With r2SCAN+rVV10 with HSE06 band edges, we obtain for the TaIr$_{3}$(110)/B$_{6}$As(10-11) contact (remark: this method failed a lab check: a barrier's change between two metals on one substrate) an electron barrier of 1.79 eV and a hole barrier of 1.61 eV.

With r2SCAN+rVV10, we obtain for R-3c Ba3W2O9(01-12) on Fm-3m CaS(100) a work of separation of 0.56 J/m², a shortest distance across of 2.28 Å and an interface dipole of -0.31 eV.

With r2SCAN+rVV10, we obtain for a NdNbO$_{4}$(22-1)/La$_{2}$SiO$_{5}$(100) stack a work of separation of 1.70 J/m², a shortest distance across of 2.35 Å and an interface dipole of 2.06 eV.

With r2SCAN+rVV10, we obtain for a BaAl$_{2}$Te$_{4}$(100)/BaMoO$_{4}$(101) stack a work of separation of 0.24 J/m², a shortest distance across of 2.73 Å and an interface dipole of 1.70 eV.

With r2SCAN+rVV10, we obtain for a Ti$_{3}$Al(0001)/Cu$_{3}$Al(001) stack a work of separation of 3.73 J/m², a shortest distance across of 2.48 Å and a contact potential of -0.48 eV.

Calculations on a ZrRh$_{3}$(100)/tetragonal BaTiO$_{3}$(100) stack with r2SCAN+rVV10 yield a shortest distance across of 2.06 Å and an interface dipole of 0.12 eV.

With r2SCAN+rVV10, we obtain for a Zr$_{3}$GeO$_{8}$(101)/Au(111) stack (remark: this method missed its lab check) an electronic permittivity of the film along the normal of 4.86.

Calculations on ScNi on top of AlGaN$_{2}$(0001) with r2SCAN yield an interface energy of -0.58 J/m².

Calculations on Hf$_{3}$Ba/amorphous ZrO$_{2}$ with r2SCAN (remark: a learned potential made the glass; this method failed a lab check: effective work function on HfO₂) yield an effective work function of 3.568 eV.

With r2SCAN with HSE06 band edges, we obtain for VNi$_{2}$ on top of CdSe(10-10) (remark: this method failed its lab check) an electron barrier of -0.29 eV and a hole barrier of 1.71 eV.

Calculations on Fm-3m K2Pt(110) on Fm-3m Cs2PbCl6(110) with r2SCAN+rVV10 with HSE06 band edges yield a valence offset (film less substrate) of 2.29 eV and a conduction offset (film less substrate) of 1.69 eV.

With r2SCAN+rVV10 with HSE06 band edges, we obtain for a CaO$_{2}$(001)/HgCdTe$_{2}$(001) [zincblende (100)] stack a valence offset (film less substrate) of -1.40 eV and a conduction offset (film less substrate) of 3.28 eV.

Calculations on a hexagonal C(0001)/YB$_{2}$(10-11) stack with r2SCAN+rVV10 yield a work of separation of 0.63 J/m², a shortest distance across of 1.78 Å and a contact potential of 0.73 eV.

Calculations on crystalline Ir$_{3}$Hf/amorphous ZrO$_{2}$, interfacial oxygen 4.5 nm⁻² with r2SCAN (remark: a learned potential made the glass; this method failed its lab check) yield an effective work function of 4.673 eV.

Calculations on the Ca(100)/NbRuSb(100) contact with r2SCAN+rVV10 with HSE06 band edges (remark: this method failed a lab check: a barrier's change between two metals on one substrate) yield an electron barrier of 0.27 eV and a hole barrier of 0.72 eV.

With r2SCAN with hybrid band edges, we obtain for an amorphous CaO/Si stack (remark: a learned potential made the glass; this method failed its lab check) an electron barrier of 1.074 eV and a hole barrier of 2.576 eV.

Calculations on a TiGe$_{2}$(010)/AuSn(0001) stack with r2SCAN+rVV10 yield a shortest distance across of 2.59 Å.

With r2SCAN, we obtain for W$_{3}$Tl/amorphous ZrO$_{2}$ (remark: a learned potential made the glass; this method failed a lab check: effective work function on HfO₂) an effective work function of 4.166 eV.

With r2SCAN, we obtain for Ti$_{3}$Pt on top of CdS(000-1) an interface energy of -0.97 J/m².

With r2SCAN+rVV10 with HSE06 band edges, we obtain for the Cu(110)/LaTaO$_{4}$(001) contact (remark: this method failed a lab check: a barrier's change between two metals on one substrate) an electron barrier of 1.09 eV and a hole barrier of 3.91 eV.

With r2SCAN with hybrid band edges, we obtain for an amorphous Zn$_{0.6}$Ho$_{0.4}$O$_{1.2}$/ML MoSe$_{2}$ stack (remark: a learned potential made the glass; this method failed its lab check; 4f levels left out) an electron barrier of 1.346 eV and a hole barrier of 1.004 eV.

Calculations on a MgF$_{2}$(100)/RaF$_{2}$(110) stack with r2SCAN+rVV10 yield a work of separation of 0.67 J/m², a shortest distance across of 1.90 Å and an interface dipole of 0.98 eV.

Calculations on a Ca$_{3}$PN(110)/TlSbTe$_{2}$(10-14) stack with r2SCAN+rVV10 yield a work of separation of 0.99 J/m², a shortest distance across of 2.06 Å and an interface dipole of -1.76 eV.

Calculations on the RuAl(110)/ZnAl$_{2}$S$_{4}$(110) contact with r2SCAN+rVV10 with HSE06 band edges (remark: this method failed a lab check: a barrier's change between two metals on one substrate) yield an electron barrier of 0.88 eV and a hole barrier of 2.53 eV.